Computed values

DFT-r2SCAN run on CaLaPd4Al2 (P-6m2) finished: 3p-projected electron count per Al site in the occupied bands = 2.2, occupied Al 3p band centre relative to EF = -2.87 eV
DFT-r2SCAN run on scandium palladium silicide Sc2PdSi (Amm2, no. 38) finished: ⟨q_Bader⟩(Sc) = 1.58 e, ⟨q_Bader⟩(Pd) = -1.69 e, ⟨q_Bader⟩(Si) = -1.46 e
r2SCAN+rVV10 run on Cu2MnSnTe2Se2 (C2, no. 5) finished: electron DOS effective mass = 0.11 m₀, conduction band effective density of states Nc at 300 K = 9.3e+17 cm^-3, splitting between the lowest CB and the next like-spin CB = 1.00 eV, valence-band hole effective mass = 0.59 m₀, hole density-of-states effective mass = 0.92 m₀, Nv at 300 K = 2.2e+19 cm^-3
DFT-r2SCAN run on potassium mercury rhodium fluoride KHg2RhF8 (P2/m, no. 10) finished: formation energy from the elements = -1.90 eV/atom
DFT-r2SCAN run on Ta3GaSi (Cmmm) (remark: metallic, and in good metals electrons carry most of the heat) finished: K/G = 1.67, longitudinal wave velocity = 5.36 km s⁻¹, S-wave velocity VS = 3.09 km s⁻¹, average acoustic velocity = 3.43 km s⁻¹, Debye temperature TD = 405 K, glass limit of κ_lat = 1.0 W/(m K)
DFT-HSE06 run on BaGeReO6 (P312) finished: largest unsigned sphere-projected magnetic moment among rhenium sites = 0.45 μ_B
DFT-r2SCAN run on CrCm2N4 (Pnma, no. 62) finished: calculated band gap = 1.22 eV
DFT-r2SCAN run on potassium sodium actinium oxide K2Na2AcO4 (C2/m, no. 12) finished: magnetic moment = 0.11 μB/atom
DFT-r2SCAN run on intermetallic Ba2Pd2Ag (C2/c, no. 15) finished: N(EF) = 0.38 per eV per atom
DFT-r2SCAN run on manganese zirconium selenide MnZr4Se8 (C2/m, no. 12) finished: nearest-neighbour Mn–Se distance = 2.67 Å, nearest-neighbour Zr–Se distance = 2.67 Å
DFT-r2SCAN run on intermetallic Nb2AuSn (P4/mmm, no. 123) finished: perceptual lightness L* = 75, CIE a* = 3, b* (CIELAB color) = 3, C*ab = 4
r2SCAN+U run on rubidium uranium fluoride Rb3UF8 (I4/mmm, no. 139) finished: nearest-neighbour U–F distance = 2.20 Å, nearest-neighbour Rb–F distance = 2.83 Å